diamond cubic silicon (Fd3̄m), carbon at an interstitial site, charge +1, spin 1/2, about C2v symmetry, nucleus: Si with 4 Si at 2.34 to 2.36 Å, 6.77 Å from the atom with the most spin, mean of 4 alike by HSE06 hybrid DFT → Voronoi atomic spin population ρ 0.003 electrons, spin-up minus spin-down p occupation in the atom's PAW sphere 0.001 electrons